First-principles data

| formula | symmetry | case | theory | shear modulus (Hill average) [GPa] | Young's modulus (Hill average) [GPa] | elastic constant C11 [GPa] | elastic constant C12 [GPa] | elastic constant C44 [GPa] | Poisson's ratio (Hill average) |
|---|---|---|---|---|---|---|---|---|---|
| AuCu3-type YIn3 | Pm-3m | on the lattice of YSn3 | PET-MAD-S 1.6 (machine-learned potential) | 21.95 | 56.51 | 68.33 | 32.33 | 25.05 | 0.287 |